First-principles data

[HSE06 ΔSCF on r²SCAN geometries] amorphous InGaZnO4 of low density (5.53 g/cm³), O atom (neighbours Ga at 1.86 Å (which has 4 O), Zn at 2.03 Å (4 O), In at 2.14 Å (5 O), In at 2.38 Å (5 O); 2.5 Å from the defect) at interstitial H (charge -1; as H on metal; nearest metals In at 1.8 Å, In at 2.0 Å, In at 3.3 Å, Zn at 3.4 Å and Ga at 3.4 Å) (remark: not checked against measurements; a learned potential made the glass; usually not the lowest form at this charge; without the cell's charged background, about 0.2 eV higher per unit of positive charge): XPS chemical shift ΔE_b of the O 1s level relative to its mean in the defect-free film = -0.10 eV
[r²SCAN ΔSCF] quartz (silica) in P3₂21, trigonal, complex of zirconium replacing silicon and a vacancy on the oxygen sublattice (Zr_Si–V_O), charge 0, atom: O with 1 Si at 1.61 Å and 1 Zr at 1.92 Å, 1.9 Å from the defect (remark: such values missed their lab check): O 1s core-level binding energy shift from the defect-free crystal = -0.89 eV, initial-state O 1s binding-energy shift with respect to the pristine crystal = -0.15 eV, final-state relaxation contribution to the O 1s BE shift from the perfect-lattice value = -0.74 eV
[PBEsol ΔSCF on r²SCAN+rVV10 geometries] hydrogen-passivated Si(100)-2×1 surface with a single H on every dimer atom, O atom (in C7H7O; bonded to C, and to Si of the surface) of reacted benzaldehyde (turned into C7H7O (with H from the slab, on Si)), 0.85 nm⁻² coverage (remark: not checked against measurements; other products may be lower): core-level O 1s binding-energy shift (relative to O bonded to C in gaseous benzaldehyde) = -1.13 eV
[PBEsol ΔSCF on r²SCAN geometries] monoclinic HfO2(010) between TiN(001) electrodes, O atom (bonded to 2 Hf at 1.96 to 1.99 Å and 1 Ti at 2.06 Å; 2.0 Å into the monoclinic HfO2(010) from the electrode's outer plane) in a stack (remark: atoms' shifts narrowly missed their lab check; one small model of the interface; the stack has a lower, rebuilt form; the shift's zero is unsure by a few tenths of an eV): O 1s core-level shift with respect to the mean binding energy 3–5.5 Å from the metal in m-HfO₂(010) = -0.29 eV, O 1s ΔBE (initial-state part, ref. mean BE in m-HfO₂(010) at 3–5.5 Å from the metal) = -0.16 eV, final-state contribution to the O 1s core-level shift relative to the mean line 3 to 5.5 Å from the metal in monoclinic HfO₂(010) = -0.13 eV
[LAK ΔSCF on r²SCAN geometries] amorphous In-Ga-Zn-O (In:Ga:Zn = 2:3:1), O atom (of a hydroxyl; neighbours Ga at 1.90 Å (which has 4 O), In at 2.12 Å (6 O); H at 1.004 Å; 1.0 Å from the defect) at interstitial H (charge -1; as a hydroxyl; nearest metals Ga at 2.5 Å, In at 2.5 Å, Ga at 2.6 Å, Ga at 3.0 Å and Ga at 3.0 Å) (remark: a learned potential made the glass; it may ionize in a larger cell; metals trap two of the electrons, and in HSE06 such forms are almost never as stable as charge +1; without the cell's charged background, about 0.2 eV higher per unit of positive charge): XPS chemical shift ΔE_b of the O 1s level relative to its mean in the defect-free film = 1.38 eV
[PBEsol ΔSCF on HSE06 geometries] ZrO2/SiO2 on Si(001), O atom (bonded to 2 Si at 1.64 to 1.65 Å with an angle of 167°; 2.6 Å into the amorphous SiO2 from the Si/SiO2 interface at the channel's lower face) in a stack (remark: atoms' shifts narrowly missed their lab check; one small model of the interface): O 1s CLS (ref. mean BE inside a-SiO₂ on the upper channel surface) = 0.16 eV, O 1s binding energy shift due to initial-state effects, relative to the line averaged over the interior of the amorphous SiO₂ film on the channel's upper side = 0.31 eV, screening contribution to the O 1s binding-energy shift, referenced to the average inside the amorphous SiO₂ on top of the channel = -0.15 eV
[PBEsol ΔSCF on r²SCAN+rVV10 geometries] amorphous HfO₂ with 6.7 OH groups/nm², O atom (in CO2; bonded to C, and to Hf of the surface) of reacted CO2 (turned into CHO3 (with OH from the slab, on Hf)), 0.84 nm⁻² coverage (remark: not checked against measurements; one small patch, and a learned potential made the glass; other products may be lower): O 1s CLS vs. C-bonded O in gas-phase CO₂ = -5.14 eV
[r²SCAN ΔSCF] sapphire (alumina), complex of gallium replacing aluminum and a vacancy on the oxygen sublattice (Ga_Al–V_O), charge 0, atom: O with 3 Al at 1.83 to 1.93 Å and 1 Ga at 2.17 Å, 2.2 Å from the defect (remark: such values missed their lab check): O 1s core-level binding energy shift from the defect-free crystal = -0.51 eV, initial-state O 1s binding-energy shift with respect to the pristine crystal = -0.24 eV, final-state relaxation contribution to the O 1s BE shift from the perfect-lattice value = -0.27 eV
[r²SCAN ΔSCF] rutile SnO2 in P42/mnm, Sb on Sn's site next to a vacancy of Sn, charge -3, atom: O with 1 Sb at 1.89 Å and 1 Sn at 1.97 Å, 1.9 Å from the defect (remark: such values missed their lab check): O 1s core-level binding energy shift from the defect-free crystal = -1.88 eV, initial-state O 1s binding-energy shift with respect to the pristine crystal = -1.99 eV, final-state relaxation contribution to the O 1s BE shift from the perfect-lattice value = 0.11 eV
[HSE06 ΔSCF on r²SCAN geometries] monoclinic zirconia in P2₁/c, monoclinic, complex of a vacancy on the zirconium sublattice and interstitial hydrogen (V_Zr–Hᵢ), charge -3, atom: O with 3 Zr at 2.04 to 2.17 Å, 2.4 Å from the defect (remark: such values missed their lab check): O 1s XPS chemical shift vs. the equivalent site in the defect-free crystal = -1.29 eV, O 1s binding energy minus its site-averaged value in the defect-free lattice = -1.04 eV
[r²SCAN ΔSCF] amorphous In-Ga-Zn-O (In:Ga:Zn = 1:3:6), O atom (neighbours Ga at 1.83 Å (which has 4 O), Zn at 2.05 Å (5 O), Zn at 2.06 Å (4 O), In at 2.20 Å (6 O); 3.7 Å from the defect) at an O vacancy holding one H (charge +1; as H on metal; the missing O was bonded to 2 In, 1 Ga and 1 Zn; nearest metals In at 1.8 Å, Zn at 2.2 Å, Ga at 2.2 Å, In at 2.5 Å and Zn at 3.4 Å) (remark: not checked against measurements; a learned potential made the glass; includes a lasting rearrangement of the glass; without the cell's charged background, about 0.2 eV higher per unit of positive charge): XPS chemical shift ΔE_b of the O 1s level relative to its mean in the defect-free film = 0.14 eV
[LAK ΔSCF on r²SCAN geometries] gallium zinc oxide (amorphous, 1 Ga per 2 Zn), O atom (of a hydroxyl; neighbours Ga at 1.92 Å (which has 4 O), Zn at 1.98 Å (4 O); H at 0.969 Å; 0.97 Å from the defect) at interstitial H (charge -1; as a hydroxyl; nearest metals Ga at 2.3 Å, Zn at 2.4 Å, Ga at 2.7 Å, Ga at 2.8 Å and Zn at 2.9 Å) (remark: a learned potential made the glass; metals trap two of the electrons, and in HSE06 such forms are almost never as stable as charge +1; without the cell's charged background, about 0.2 eV higher per unit of positive charge): XPS chemical shift ΔE_b of the O 1s level relative to its mean in the defect-free film = 1.72 eV
[HSE06 ΔSCF on r²SCAN geometries] a-In₂O₃, O atom (neighbours In at 2.09 Å (which has 6 O), In at 2.14 Å (5 O), In at 2.17 Å (6 O), In at 2.20 Å (5 O); 3.01 Å from the defect) at an O vacancy (charge 0; the missing O was bonded to 4 In; nearest metals In at 1.6 Å, In at 1.8 Å, In at 2.2 Å, In at 2.5 Å and In at 3.6 Å) (remark: not checked against measurements; a learned potential made the glass): XPS chemical shift ΔE_b of the O 1s level relative to its mean in the defect-free film = -0.18 eV
[PBEsol ΔSCF on r²SCAN geometries] Ti₃AlC(001)/monoclinic HfO₂(001)/Ti₃AlC(001), O atom (bonded to 2 Hf at 2.00 to 2.03 Å and 1 Ti at 2.15 Å; 2.9 Å from the defect's centre; 2.1 Å into the monoclinic HfO2(001) from the electrode's outer plane) at interstitial N (0.4 Å outside the electrode's outer plane) in a stack (remark: atoms' shifts narrowly missed their lab check; one small model of the interface; the stack's own moments are left out): E_B(O 1s, with defect) − E_B(O 1s, same atom without defect) = -0.08 eV, initial-state contribution to the O 1s core-level shift relative to the same atom without the defect = -0.17 eV, final-state component of the O 1s CLS vs. the same atom in the defect-free cell = 0.09 eV
[r²SCAN ΔSCF] amorphous In-Ga-Zn-O (In:Ga:Zn = 4:2:3), O atom (neighbours Zn at 2.02 Å (which has 5 O), In at 2.09 Å (4 O), In at 2.32 Å (5 O), In at 2.33 Å (5 O); 2.53 Å from the defect) at an O vacancy (charge +2; the missing O was bonded to 1 In, 1 Ga and 1 Zn; nearest metals Zn at 2.1 Å, Ga at 2.4 Å, In at 2.5 Å, In at 3.0 Å and Zn at 3.0 Å) (remark: not checked against measurements; a learned potential made the glass; without the cell's charged background, about 0.2 eV higher per unit of positive charge): XPS chemical shift ΔE_b of the O 1s level relative to its mean in the defect-free film = 0.12 eV
[HSE06 ΔSCF on r²SCAN geometries] amorphous In-Zn oxide (In:Zn = 1:3), O atom (of a hydroxyl; neighbours Zn at 2.00 Å (which has 4 O), Zn at 2.17 Å (4 O), In at 2.33 Å (4 O); H at 0.977 Å; 0.98 Å from the defect) at interstitial H (charge -1; as a hydroxyl; nearest metals Zn at 2.4 Å, Zn at 2.5 Å, Zn at 2.6 Å, Zn at 2.6 Å and Zn at 2.7 Å) (remark: a learned potential made the glass; it may ionize in a larger cell; metals trap two of the electrons, and in HSE06 such forms are almost never as stable as charge +1; without the cell's charged background, about 0.2 eV higher per unit of positive charge): XPS chemical shift ΔE_b of the O 1s level relative to its mean in the defect-free film = 0.82 eV
[PBEsol ΔSCF on HSE06 geometries] SiO₂/strained-Si₀.₇₅Ge₀.₂₅(110) (in-plane lattice constant of Si), O atom (bonded to 2 Si at 1.62 to 1.63 Å with an angle of 131°; 5.9 Å into the amorphous SiO2 from the interface) in a stack (remark: atoms' shifts narrowly missed their lab check; one small model of the interface): O 1s CLS vs. mean BE inside a-SiO₂ = 0.07 eV, initial-state (IS) term of the O 1s core-level shift (CLS) with the mean line inside the amorphous SiO₂ taken as zero = 0.05 eV, screening contribution to the O 1s binding energy shift relative to the average in the amorphous SiO₂ interior = 0.02 eV
[r²SCAN ΔSCF] beta-silicon nitride, complex of oxygen replacing nitrogen and oxygen replacing nitrogen (O_N–O_N), charge 0, on the N site with 3 Si at 1.73 to 1.74 Å, atom: O with 2 Si at 1.61 to 1.62 Å, part of the defect (remark: such values missed their lab check): O 1s XPS chemical shift vs. O on the N site (q = +1) = -2.60 eV, O 1s initial-state CLS vs. O_N (q = +1) = -2.80 eV, core-hole screening contribution to the O 1s binding-energy shift with respect to substitutional O_N with charge +1 = 0.20 eV
[HSE06 ΔSCF on r²SCAN geometries] amorphous In-Ga-Zn-O (In:Ga:Zn = 10:1:1), O atom (neighbours Ga at 1.87 Å (which has 5 O), In at 2.09 Å (6 O), In at 2.19 Å (5 O)), pristine structure from quench run 3 (remark: not checked against measurements; a learned potential made the glass): XPS chemical shift ΔE_b of the O 1s level relative to its mean in the defect-free film = 0.03 eV
[r²SCAN ΔSCF on r²SCAN+rVV10 geometries] (0001)-oriented hexagonal La₂O₃ with a hydroxylated surface carrying 10.0 OH sites per nm², surface O atom (bonded to 2 H and 2 La; donating an H bond to O, donating an H bond to S; 0.1 Å above the adsorbate-free surface's top heavy atom) beside reacted EtSH (split into C2H5S (on La) and H (on O)), 0.83 nm⁻² coverage (remark: its lab check passed, but had no case like this; one of several forms of this termination; the surface is metastable, as it has a lower form; the substrate's O line converged slowly; other products may be lower; a little less sure, as it converged slowly): O 1s binding energy shift relative to the substrate peak = 3.90 eV, core-hole screening contribution to the O 1s BE shift relative to the substrate signal = 1.67 eV
[HSE06 ΔSCF] amorphous Al2O3 on amorphous InGaZn4O7, O atom (bonded to 1 Sn at 1.97 Å, 1 In at 2.15 Å and 2 Zn at 2.15 to 2.25 Å; bonded to the added Sn; 3.6 Å into the amorphous InGaZn4O7 from the interface) at Sn on Zn's site with added H (charge +3; 3.3 Å into the amorphous InGaZn4O7 from the interface) in a stack (remark: atoms' shifts narrowly missed their lab check; one small model of the interface): E_B(O 1s, with defect) − E_B(O 1s, same atom without defect) = 1.60 eV
[PBEsol ΔSCF on HSE06 geometries] o-HfO₂(100) on a-SiO₂, added O atom (bonded to 2 Si at 1.60 Å with an angle of 136°; 6.1 Å into the amorphous SiO2 from the interface) at interstitial O (charge 0; 6.2 Å into the amorphous SiO2 from the interface) in a stack (remark: atoms' shifts narrowly missed their lab check; one small model of the interface; includes this model's interface dipole): core-level O 1s binding-energy shift (relative to the mean line inside the orthorhombic HfO2 without the defect) = 2.01 eV, initial-state part of the O 1s shift (relative to the mean line inside the orthorhombic HfO2 without the defect) = 0.29 eV, final-state (screening) component of the O 1s binding-energy shift with respect to the mean peak position inside the orthorhombic HfO₂ without the defect = 1.72 eV
[r²SCAN ΔSCF] a-Ga₂O₃, O atom (neighbours Ga at 1.84 Å (which has 4 O), Ga at 1.89 Å (5 O), Ga at 2.13 Å (5 O); 2.47 Å from the defect) at an O vacancy holding one H (charge -1; as H on metal; the missing O was bonded to 3 Ga; nearest metals Ga at 1.3 Å, Ga at 1.6 Å, Ga at 2.6 Å, Ga at 3.5 Å and Ga at 3.5 Å) (remark: not checked against measurements; a learned potential made the glass; metals trap two of the electrons, and in HSE06 such forms are almost never as stable as charge +1; without the cell's charged background, about 0.2 eV higher per unit of positive charge): XPS chemical shift ΔE_b of the O 1s level relative to its mean in the defect-free film = -1.07 eV
[LAK ΔSCF on r²SCAN geometries] amorphous In-Ga-Zn-O (In:Ga:Zn = 3:1:1), O atom (neighbours In at 2.04 Å (which has 5 O), In at 2.08 Å (5 O), In at 2.11 Å (5 O); 2.85 Å from the defect) at an O vacancy holding one H (charge -1; as H on metal; the missing O was bonded to 2 In and 1 Zn; nearest metals In at 1.6 Å, In at 2.1 Å, In at 2.2 Å, Zn at 2.6 Å and Zn at 3.1 Å) (remark: not checked against measurements; a learned potential made the glass; it may ionize in a larger cell; metals trap two of the electrons, and in HSE06 such forms are almost never as stable as charge +1; without the cell's charged background, about 0.2 eV higher per unit of positive charge): XPS chemical shift ΔE_b of the O 1s level relative to its mean in the defect-free film = -0.24 eV